Ru(cyclo[CCHCHCHCHCH]) on the Ru(10-15) surface
functional: rev-vdW-DF2
net atoms-in-molecules (AIM) charge of the adsorbate: -0.40 e
ΔΦ upon adsorption (1 adsorbate per 1.35 nm²): -0.55 eV
highest adsorbate normal-mode frequency (harmonic approximation): 3095 1/cm

NH2NH on the (110) surface of molybdenum precovered with 2.9 (CH3)3CN species per nm², 1.75 nm² cell
functional: rev-vdW-DF2
net atoms-in-molecules (AIM) charge of the adsorbate: -0.51 e
work function shift upon adsorption: -0.23 eV
highest adsorbate normal-mode frequency (harmonic approximation): 3369 1/cm